DFT results

| Compound | Case | Functional | Remark | Local s spin magnetization inside the PAW sphere [electrons] | p-orbital spin population in the atom's PAW sphere [electrons] | Local d spin magnetization in the PAW sphere [electrons] |
|---|---|---|---|---|---|---|
| amorphous InGaZnO$_{4}$ (a-InGaZnO$_{4}$) | In atom (neighbours O at 2.08, 2.17, 2.18, 2.19 and 2.22 Å; nearest metal Zn at 2.92 Å; 2.35 Å from the defect) at an O vacancy (charge +1; the missing O was bonded to 2 In, 1 Ga and 1 Zn; nearest metals Ga at 1.7 Å, In at 2.4 Å, Zn at 2.6 Å, In at 2.8 Å and Zn at 3.2 Å) | HSE06 on r²SCAN geometries | a learned potential made the glass; this form is never the stable one in HSE06 | 0.018 | 0.016 | 0.006 |